When PtAu2 (P-3m1) is calculated with r2SCAN+rVV10, the magnetic moment is 0.0 μB/atom. When NbCrInO₇ (No. 148) is calculated with r2SCAN+rVV10, the magnetic moment is 0.0 μB/atom. We ran r2SCAN+D4 on thorium disulphide (ThS₂) (No. 164) and found that its magnetic moment is 0.0 μB/atom. When B2 TcTi is calculated with PBEsol, the magnetic moment is 0.0 μB/atom. We ran r²SCAN on Zr₂HfN₂S (No. 194) and found that its magnetic moment is 0.0 μB/atom. We ran PBEsol on bismuth orthoarsenate (BiAsO₄) (No. 14) and found that its magnetic moment is 0.0 μB/atom. We ran r2SCAN+rVV10 on AlBiSr₂S₅ (No. 62) and found that its magnetic moment is 0.0 μB/atom. When eulytine (bismuth orthosilicate) is calculated with r2SCAN+rVV10, the magnetic moment is 0.0 μB/atom.